rhombohedral lithium hexafluoroantimonate in #148, vacancy on the lithium sublattice | r2SCAN with HSE06 band edges (remark: further charges may be stable) | ZPL energy for electron capture by the 0 charge state 4.90 eV | Franck–Condon shift for electron capture at charge 0 2.21 eV | avg. phonon energy (e⁻ capture at q = 0) 45 meV | lower bound on the electron–phonon coupling strength (Huang–Rhys S) for electron capture at defect charge 0 48.8 | classical barrier for nonradiative electron capture in the 0 charge state 0.81 eV | emission maximum assuming radiative electron capture by a center of charge 0 2.68 eV
orthorhombic Ca2PO3N in #62, neutral vacancy on the calcium sublattice, Ca-rich growth conditions, 4c site at fractional coordinates (0.16, 0.25, 0.58) | r²SCAN | defect formation energy without geometry optimisation 8.70 eV | change in net magnetisation 2 μ_B